orthorhombic ZnSnN2 (space group Pna21) / HSE06 / total magnetic moment per atom 0.0 μB/atom